Compound & Symmetry & Functional & Elastic constant C11 [GPa] & Elastic constant C12 [GPa] & Elastic constant C13 [GPa] & Elastic constant C33 [GPa] & Elastic constant C44 [GPa] & Elastic constant C66 [GPa] \\
\hline
Ca4Bi2Te & I-42d & r2SCAN+rVV10 & 82.2 & 19.2 & 18.8 & 76.7 & 20.0 & 22.4 \\